Computed values

- TaP [I41md], Mn substituting for Ta, 25% Mn: LDA net μ_spin per cell 0.002 Bohr magnetons, highest spin magnetic moment among all atomic sites 0.003 Bohr magnetons
- AlInZn3Se6 [R3], substitutional chlorine on the selenium site (next to 1 In and 3 Zn), substituted fraction x = 1/18: r²SCAN+D3(BJ) net μ_spin per cell 1 Bohr magnetons, highest spin magnetic moment among all atomic sites 0.253 Bohr magnetons
- SrLa2O4 [Fd-3m], Ba substituting for La, 1 in 8: GGA-PBEsol net μ_spin per cell 0.974 Bohr magnetons, highest spin magnetic moment among all atomic sites 0.149 Bohr magnetons
- Na2KCsTe2 [P4mm], neutral sodium vacancy, 24-atom simulation cell: WC (remark: doubtful) net μ_spin per cell 0.997 Bohr magnetons
- Rb2TeN2 [C2/c], substitutional oxygen on the nitrogen site, substituted fraction x = 1/12: r²SCAN net μ_spin per cell 1 Bohr magnetons, highest spin magnetic moment among all atomic sites 0.345 Bohr magnetons
- Zn6S3Se2Te [P3m1], substitutional lithium on the zinc site (site 4 of 6), substituted fraction x = 1/18: HSE (remark: doubtful) net μ_spin per cell 0.000 Bohr magnetons, highest spin magnetic moment among all atomic sites 0.091 Bohr magnetons
- Cd2OS [I-42d], substitutional phosphorus on the sulfur site, with 25% phosphorus: r²SCAN net μ_spin per cell 1 Bohr magnetons, highest spin magnetic moment among all atomic sites 0.286 Bohr magnetons
- B4N3P [Amm2], neutral phosphorus vacancy, 64-atom simulation cell: rMS-RPBEl net μ_spin per cell 0.999 Bohr magnetons, highest spin magnetic moment among all atomic sites 0.157 Bohr magnetons
- β-nickelous oxalate, substitutional cobalt on the nickel site, substituted fraction x = 1/4: GGA-PBEsol (remark: not the ground state) net μ_spin per cell 9 Bohr magnetons, highest spin magnetic moment among all atomic sites 2.562 Bohr magnetons
- digallium pentatelluride (Ga2Te5) [I4/m], substitutional tantalum on the gallium site, substituted fraction x = 1/8: SCAN+rVV10 net μ_spin per cell 1.996 Bohr magnetons, highest spin magnetic moment among all atomic sites 1.119 Bohr magnetons
- Zn2MgSe2Te [Imm2], substitutional gold on the magnesium site, substituted fraction x = 1/5: r²SCAN+rVV10 net μ_spin per cell 1 Bohr magnetons, highest spin magnetic moment among all atomic sites 0.191 Bohr magnetons
- Al3As2Sb [P63mc], neutral aluminum vacancy (next to 4 As), 48-atom simulation cell: AM05 (remark: doubtful: the moment doesn't fit the electron count, so bands are partly filled on this k-mesh) net μ_spin per cell 0.778 Bohr magnetons, highest spin magnetic moment among all atomic sites 0.168 Bohr magnetons